Formula & Space group & Functional & Volume [Å³ per atom] \\
\hline
AuAlSe$_2$ & I$\bar{4}$2d & PET-OMAD-S (machine-learned potential) & 23.9 \\